First-principles data

r2SCAN predicts that Ti3CuAl2 (P2/m) has a unit-cell parameter a of 4.847 Å, a unit cell dimension b of 5.519 Å and a lattice parameter c of 6.887 Å.
PBEsol predicts that the point defect Pb_Ga in Ga₂NiRh₃ (P4/mmm) (1 out of 8) has a unit-cell parameter a of 3.036 Å, a lattice parameter c of 8.713 Å, an average bond length at the dopant site (14 nearest neighbors) of 2.835 Å and a change in average atomic volume of 3.000 %.
r2SCAN predicts that the point defect Al_Cu in CsCl-type CuPd (1 out of 16) has a unit-cell parameter a of 2.982 Å, an average bond length at the dopant site (8 nearest neighbors) of 2.553 Å and a change in average atomic volume of 0.185 %.
r2SCAN predicts that Ir₂RuWO₈ (Cmm2) has a unit-cell parameter a of 6.450 Å, a unit cell dimension b of 6.557 Å and a lattice parameter c of 6.206 Å.
r2SCAN predicts that NiRh₂Ru₇ (P3m1) has a unit-cell parameter a of 2.695 Å and a lattice parameter c of 21.14 Å.
r2SCAN predicts that Sr₇H₁₂Br₂ (P6̄) has a unit-cell parameter a of 10.05 Å and a lattice parameter c of 4.004 Å.
r2SCAN predicts that Zr₃C (R3̄m) has a unit-cell parameter a of 3.286 Å, a lattice parameter c of 24.23 Å, a crystal density of 6.281 g/cm3, an average nearest-neighbor distance ⟨dNN⟩ of 2.550 Å and a closest atom–atom distance of 2.305 Å.
r2SCAN predicts that the point defect Ta_V in Ni₃VSe₄ (P4̄3m) (1 out of 4) has a unit-cell parameter a of 5.413 Å, an average bond length at the dopant site (4 nearest neighbors) of 2.481 Å and a change in average atomic volume of 0.811 %.
rVV10 predicts that Bi₃SbS₃Te₃ (Cm) has a unit-cell parameter a of 7.373 Å, a unit cell dimension b of 4.258 Å and a lattice parameter c of 19.72 Å.
r2SCAN gives Al₅B₂₀C₂N₂₃ (P1) (middle dopant pair) a unit-cell parameter a of 6.472 Å, a unit cell dimension b of 8.036 Å, a lattice parameter c of 8.076 Å and a minimum distance between the two carbon atoms of 3.151 Å.
r2SCAN+D3(BJ) gives the point defect Y_Zr (next to 2 S and 4 Se) in Zr₃HfS₃Se₅ (Cm) (1 out of 6) a unit-cell parameter a of 24.96 Å, a unit cell dimension b of 3.755 Å, a lattice parameter c of 6.520 Å, an average bond length at the dopant site (6 nearest neighbors) of 2.754 Å and a change in average atomic volume of 0.617 %.
HSE06 predicts that the point defect Bi_Ge in germanium dioxide (GeO₂) (Ima2) (1 out of 12) has a unit-cell parameter a of 10.86 Å, a unit cell dimension b of 8.587 Å, a lattice parameter c of 5.223 Å, an average bond length at the dopant site (4 nearest neighbors) of 2.082 Å and a change in average atomic volume of 2.420 %.
r2SCAN predicts that the point defect Ba_Sr (9-fold site) in InIr₂Sr₂Si (P4mm) (1 out of 8) has a unit-cell parameter a of 4.356 Å, a lattice parameter c of 7.793 Å, an average bond length at the dopant site (9 nearest neighbors) of 3.501 Å and a change in average atomic volume of 1.249 %.
HSE06 gives Sc3GaO6 (Cmc21) a unit-cell parameter a of 8.278 Å, a unit cell dimension b of 10.43 Å and a lattice parameter c of 5.110 Å.
r2SCAN gives ZrHfCa₂Sb₄ (P2/m) a unit-cell parameter a of 7.304 Å, a unit cell dimension b of 4.218 Å and a lattice parameter c of 7.704 Å.
r2SCAN gives the point defect La_Ba in ZnPt₃Ba₂Si₄ (C222) (1 out of 6) a unit-cell parameter a of 6.201 Å, a unit cell dimension b of 6.201 Å, a lattice parameter c of 10.14 Å, an average bond length at the dopant site (18 nearest neighbors) of 3.360 Å and a change in average atomic volume of -1.276 %.